La2AuNi2 (Immm); PET-OMat-S (machine-learned potential); volume: 21.3 Å3/atom
PdNiSn4 (R-3m), in the CoNiSn4 lattice; DFT-PBEsol; calculated Eg: 0.00 eV
TaCoPtZn (I-4m2); PET-OMat-S (machine-learned potential); C44: 91.07 GPa; VRH Poisson's ratio: 0.369
RhIn2 (Fm-3m); DFT-HSE06; calculated Eg: 0.00 eV
L12 Ag3Mg (Pm-3m); DFT-HSE06; calculated Eg: 0.00 eV
K4Be4AsP3 (Imm2); DFT-HSE06; density ρ: 2.347 g/cm3; mean nearest-neighbour (NN) spacing: 2.563 Å; a: 3.767 Å; unit-cell parameter b: 20.74 Å; length of lattice vector c: 6.525 Å; average distance from the K site to its 12 nearest neighbors: 3.384 Å
CdAl4P4S (R3m); r²SCAN+D4; effective mass of electrons: 0.35 m₀
MnBeGeSiAs4 (I-4); SevenNet-l3i5 (machine-learned potential); Hill shear modulus: 22.42 GPa; VRH Young's modulus: 60.65 GPa; C11: 86.77 GPa; C12: 59.12 GPa; C13: 57.65 GPa; C33: 94.98 GPa
MgHgZn2S4 (P3m1); DFT (LDA); effective mass of electrons: 0.13 m₀
SrCa2As2 (P-3m1), +2.4% equibiaxial strain in (0001), other strain components zero; r²SCAN+D3(BJ)-ATM (remark: without LO-TO splitting); highest-frequency Γ mode without LO–TO splitting: 205 1/cm
K2Au2Se3S (Amm2); DFT-r2SCAN; hole effective mass mh* harmonically averaged over directions: 1.700 m₀; largest normal-mode wavenumber at the simulation cell's Brillouin-zone center: 309.7 1/cm; E_mix (ref. KAuSe2 and KAuS2, both P4/mbm): 3.917 meV atom⁻¹
Zr2N2Se (P-3m1); vdW-DF2; volume: 16.6 Å3/atom